DFT results

Q: What does r2SCAN+rVV10 give for TlMn2CrO6 in Cm, #8 (remark: the magnetic order is undecided)?
A: The site magnetic moment (max.) is 2.48 μB, the magnetisation μ_0M is 0.25 T and the magnetic energy difference ΔE = E_other − E_FM (lowest-energy other order) is -17 meV per magnetic atom.

Q: What does r2SCAN+rVV10 give for CaAs in P-62m, #189?
A: The density is 3.67 g cm⁻³, the formation energy ΔE_cp relative to the most competing phases is -35 meV/atom and the crystal binding energy relative to isolated atoms is 3.93 eV/atom.

Task: estimate the r²SCAN result for Mo4Co2N in Fd-3m.
Answer: density 9.74 g cm⁻³, formation energy ΔE_cp relative to the most competing phases 39 meV/atom, crystal binding energy relative to isolated atoms 5.37 eV/atom and electronic DOS g(E_F) 0.59 per eV per atom

Q: What does r2SCAN+U give for Rb2Fe3U2O10 in P1, #1?
A: The site magnetic moment (max.) is 3.71 μB, the magnetisation μ_0M is 0.00 T and the magnetic energy difference ΔE = E_other − E_FM (lowest-energy other order) is -54 meV per magnetic atom.

Task: estimate the r²SCAN result for LiMgRhSi in F-43m, #216.
Answer: bulk modulus B 114 GPa

Task: estimate the DD-RSH-CAM with spin-orbit coupling result for Rb2Hg3Se4 in Ibam, #72.
Answer: theoretical DD-RSH-CAM E_g(min. direct) − E_g(fundamental) 0.04 eV

Q: What does HSE give for Rb2ThUO6 in Fm-3m, #225?
A: The theoretical smallest direct gap is 3.81 eV.

Task: estimate the r²SCAN result for Ba2SrMoO6 in R3, #146.
Answer: E_form -2.77 eV/atom